DFT results

Compound, Space group, System, Method, Remark, Result
Zn2Sn2As3P, C2, electrons, r²SCAN+SOC, "The undoped crystal's own electrons and holes change the coefficient by 10 μV/K or more up to 10¹⁸ per cm³ at 900 K, and the second set's often at heavier doping and lower temperature too. Those values hang on the gap, and on giving electrons and holes the same relaxation time. r2SCAN usually makes a gap too narrow. HSE06 gives these bands a gap of 0.95 eV", Seebeck coefficient at 600 K and a carrier concentration of 1e+18 cm⁻³ -221 μV/K; Seebeck coefficient at 600 K and a carrier concentration of 1e+19 cm⁻³ -105 μV/K; Seebeck coefficient at 600 K and a carrier concentration of 1e+20 cm⁻³ -127 μV/K
langasite-type Ba3Zn3(TeO6)(PO4)2, -, electron carriers, HSE06+SOC, -, Seebeck coefficient at 600 K and a carrier concentration of 1e+18 cm⁻³ -497 μV/K; Seebeck coefficient at 600 K and a carrier concentration of 1e+19 cm⁻³ -301 μV/K; Seebeck coefficient at 600 K and a carrier concentration of 1e+20 cm⁻³ -127 μV/K
Sr2ScGaO5, Ima2, electron carriers, r²SCAN+SOC, -, Seebeck coefficient at 600 K and a carrier concentration of 1e+18 cm⁻³ -489 μV/K; Seebeck coefficient at 600 K and a carrier concentration of 1e+19 cm⁻³ -294 μV/K; Seebeck coefficient at 600 K and a carrier concentration of 1e+20 cm⁻³ -122 μV/K
aluminum trifluoride, Pm-3m, mobile holes (h⁺), HSE06+SOC, -, Seebeck coefficient at 600 K and a carrier concentration of 1e+18 cm⁻³ 858 μV/K; Seebeck coefficient at 600 K and a carrier concentration of 1e+19 cm⁻³ 660 μV/K; Seebeck coefficient at 600 K and a carrier concentration of 1e+20 cm⁻³ 462 μV/K; Seebeck coefficient at 600 K and a carrier concentration of 1e+21 cm⁻³ 264 μV/K
Y2P4O13, C222_1, mobile holes (h⁺), r²SCAN+SOC, -, Seebeck coefficient at 600 K and a carrier concentration of 1e+18 cm⁻³ 754 μV/K; Seebeck coefficient at 600 K and a carrier concentration of 1e+19 cm⁻³ 555 μV/K; Seebeck coefficient at 600 K and a carrier concentration of 1e+20 cm⁻³ 357 μV/K; Seebeck coefficient at 600 K and a carrier concentration of 1e+21 cm⁻³ 156 μV/K
BaIn2F8, C2/m, mobile holes (h⁺), HSE06+SOC, "The holes are so heavy that they may hop rather than move in bands, which the calculation assumes", Seebeck coefficient at 600 K and a carrier concentration of 1e+18 cm⁻³ 796 μV/K; Seebeck coefficient at 600 K and a carrier concentration of 1e+19 cm⁻³ 598 μV/K; Seebeck coefficient at 600 K and a carrier concentration of 1e+20 cm⁻³ 399 μV/K; Seebeck coefficient at 600 K and a carrier concentration of 1e+21 cm⁻³ 197 μV/K
SiPN3, P2_1, electron carriers, r²SCAN+SOC, -, Seebeck coefficient at 600 K and a carrier concentration of 1e+18 cm⁻³ -682 μV/K; Seebeck coefficient at 600 K and a carrier concentration of 1e+19 cm⁻³ -484 μV/K; Seebeck coefficient at 600 K and a carrier concentration of 1e+20 cm⁻³ -289 μV/K; Seebeck coefficient at 600 K and a carrier concentration of 1e+21 cm⁻³ -128 μV/K
Mg3Al14O24, Cm, electron carriers, r²SCAN+SOC, -, Seebeck coefficient at 600 K and a carrier concentration of 1e+18 cm⁻³ -466 μV/K; Seebeck coefficient at 600 K and a carrier concentration of 1e+19 cm⁻³ -271 μV/K; Seebeck coefficient at 600 K and a carrier concentration of 1e+20 cm⁻³ -105 μV/K
Sn4TeS3, Pm, holes, r²SCAN+SOC, "The undoped crystal's own electrons and holes change the coefficient by 10 μV/K or more up to 10¹⁸ per cm³ at 600 K and up to 10¹⁹ at 900 K, and the second set's often at heavier doping and lower temperature too. Those values hang on the gap, and on giving electrons and holes the same relaxation time. r2SCAN usually makes a gap too narrow. HSE06 gives these bands a gap of 0.67 eV", Seebeck coefficient at 600 K and a carrier concentration of 1e+18 cm⁻³ 457 μV/K; Seebeck coefficient at 600 K and a carrier concentration of 1e+19 cm⁻³ 334 μV/K; Seebeck coefficient at 600 K and a carrier concentration of 1e+20 cm⁻³ 137 μV/K; Seebeck coefficient at 600 K and a carrier concentration of 1e+21 cm⁻³ 41 μV/K
BaAlTaO5, C2/c, mobile holes (h⁺), r²SCAN+SOC, -, Seebeck coefficient at 600 K and a carrier concentration of 1e+18 cm⁻³ 784 μV/K; Seebeck coefficient at 600 K and a carrier concentration of 1e+19 cm⁻³ 585 μV/K; Seebeck coefficient at 600 K and a carrier concentration of 1e+20 cm⁻³ 387 μV/K; Seebeck coefficient at 600 K and a carrier concentration of 1e+21 cm⁻³ 192 μV/K
Cs7Au5O2, Immm, mobile holes (h⁺), HSE06+SOC, -, Seebeck coefficient at 600 K and a carrier concentration of 1e+18 cm⁻³ 671 μV/K; Seebeck coefficient at 600 K and a carrier concentration of 1e+19 cm⁻³ 472 μV/K; Seebeck coefficient at 600 K and a carrier concentration of 1e+20 cm⁻³ 273 μV/K; Seebeck coefficient at 600 K and a carrier concentration of 1e+21 cm⁻³ 63 μV/K
CaBi2O6, P42/mnm, electrons, HSE06+SOC, -, Seebeck coefficient at 600 K and a carrier concentration of 1e+18 cm⁻³ -419 μV/K; Seebeck coefficient at 600 K and a carrier concentration of 1e+19 cm⁻³ -228 μV/K; Seebeck coefficient at 600 K and a carrier concentration of 1e+20 cm⁻³ -80 μV/K